DFT results

[HSE03+SOC] Al₃Ge₃Ir₂Rh₄ in #47: calculated bandgap = 0.0 eV